Computed values

LiLa2TaO6 (P21/c) by MACE-MPA-0 (machine-learned potential) (remark: without LO-TO splitting) -> highest zone-center phonon frequency 712 cm⁻¹
La$_2$PtSb$_2$ (P6$_3$/mmc, No. 194) by MS0 (remark: doubtful: the average over energy may be far from the value at the Fermi level itself, and can even change the other way) -> density of states within about 0.2 eV of the Fermi level 0.148 states/eV per atom
Pd$_6$AuCu$_2$Sn$_3$ (Pmmm, No. 47), biaxially strained by -2.25% in the (010) plane by PBEsol (remark: without LO-TO splitting) -> highest zone-center phonon frequency 215 cm⁻¹
LaFCl2 (P63/mmc), -1.6% biaxial strain in the (0001) plane by LDA (VWN) -> calculated smallest direct gap 4.280 eV
ScAl3N4 (R3m), -2.25% biaxial strain in the (11-20) plane by mBJ -> mean electron effective mass 1.65 electron masses
tetragonal MoGe$_2$ by r2SCAN -> elastic constant C13 84.74 GPa, elastic constant C33 371.0 GPa, elastic constant C44 156.4 GPa, Poisson's ratio (Hill average) 0.177, longitudinal speed of sound in a polycrystal 6.454 km/s, transverse speed of sound in a polycrystal 4.043 km/s
PbZn$_5$Te$_6$ (P3m1, No. 156) by PBEsol -> formation energy -0.3 eV per atom
NbNi (P4/mmm), on the lattice of NbPd by LAK -> density of states within about 0.2 eV of the Fermi level 0.875 states/eV per atom, mean Fermi velocity 4.627 10⁵ m/s, spin polarisation near the Fermi level -7.93 %, largest spin moment on one atom 0.588 μB
Na$_2$CN$_2$ (C2/m, No. 12), (001) in-plane biaxial strain of +2%, no out-of-plane cell relaxation by r2SCAN -> mean electron effective mass 0.70 electron masses
Mg$_2$Zn$_3$O$_5$ (Imm2, No. 44), biaxially strained by -4.5% in the (001) plane by PBEsol -> volume 12 Å³ per atom
C$_4$H$_5$N$_3$O$_5$ (P-1, No. 2), biaxially strained by -1.2% in the (001) plane by DSH -> calculated band gap 5.3 eV
PtZr$_3$S$_6$Se$_2$ (R-3m, No. 166), ε_[0001] = +1.6%, uniaxial by PBEsol -> energy relative to the unstrained cell 1.120 meV/atom, uniaxial stress, positive in tension 1.063 GPa